Simulation summary

PBEsol ΔSCF on r2SCAN+rVV10 geometries gives an N atom (in C4H12NO3Si; bonded to 2 C and Si; accepting an H bond from O) of the adsorbed product of the step O-SiMe2(NMe2)* + O3 → O-SiMe2(NMeCH2-OOOH)* (earlier: SiMe2(NMe2)2 binds at O-H and loses NMe2 as HNMe2) on hydroxylated α-cristobalite SiO<sub>2</sub>(101) (single silanols, 4.9 OH/nm²) (at a coverage of 0.61/nm²) (remark: its lab check passed, but had no case like this; the product may have lower forms) a N 1s BE (vs. E<sub>vac</sub> of the adsorbate-free surface, one-point calibration to experiment) of 404.87 eV.
r2SCAN ΔSCF on r2SCAN+rVV10 geometries predicts that a surface N atom (bonded to 2 H and Si, and to Hf of the adsorbate; donating an H bond to N; level with the adsorbate-free surface's top heavy atom) beside the adsorbed product of the step N-H* + Hf(NMe2)4 → N-Hf(NMe2)3* + HNMe2 on (10-10)-oriented β-Si<sub>3</sub>N<sub>4</sub> with surface concentrations of 4.5 × 10¹⁴ NH<sub>2</sub>/cm² and 4.5 × 10¹⁴ NH/cm² (at a coverage of 0.76/nm²) (remark: its lab check passed, but had no case like this; the product may have lower forms) has a N 1s BE (vs. E<sub>vac</sub> of the adsorbate-free surface, one-point calibration to experiment) of 402.64 eV, a XPS chemical shift of N 1s from the substrate component of 1.29 eV, a N 1s XPS shift due to initial-state effects, measured from the substrate's own peak of 0.69 eV and a ΔBE_final(N 1s) vs. substrate peak of 0.60 eV.